Computed values

WC predicts that the (100) surface of Zr5Ni2 in C2/c (7.6 Å film) (remark: doubtful: it includes the strain energy of another functional's geometry) has a surface energy σ of 2.0 J m⁻².

r2SCAN+D3(BJ)-ATM gives the (100) Ti₂TaGe₂ surface in P4/mbm (13.5 Å thick film) a surface energy σ of 2.7 J m⁻².

r2SCAN predicts that the (010) surface of Hf2Ti3Ge4 in P21/c (3.4 Å film) has a surface energy σ of 2.2 J m⁻².

HSE06 predicts that the (112̄0) La₃Pd₂Ag surface in R3̄c (3.8 Å thick film) (remark: doubtful: it includes the strain energy of another functional's geometry) has a surface energy σ of 0.9 J m⁻².

HSE03 gives the (112̄0) Hf₄C₂SiGe surface in P6̄m2 (6.5 Å thick film) (remark: doubtful: it includes the strain energy of another functional's geometry) a surface energy σ of 2.3 J m⁻².

PBEsol gives the (110) surface of MgRhSb in F-43m (13.1 Å film) a surface energy σ of 1.1 J m⁻².

PET-OMAD-S (machine-learned potential) predicts that the (001) SrZnSb₂ surface in Pnma (11.0 Å thick film) has a surface energy σ of 0.6 J m⁻².

BEEF-vdW gives the (112̄0) CrMoCN surface in P3m1 (4.2 Å thick film) (remark: doubtful: it includes the strain energy of another functional's geometry) a surface energy σ of 2.9 J m⁻².